{"compound": "adsorbate-free Mo (110) facet", "system": "surface Mo atom (bonded to H and 10 Mo; level with the adsorbate-free surface's top heavy atom; one of 3 alike) beside the adsorbed product of the step NH2* → NH* + H* (earlier: NH2 is adsorbed alone), surface coverage 0.89 nm⁻²", "method": "r²SCAN on r²SCAN+rVV10 geometries", "remark": "the product may have lower forms", "Q_Bader of Mo (ground state) [e]": 0.08, "Bader charge of Mo with the core hole (hole charge included) [e]": -0.35}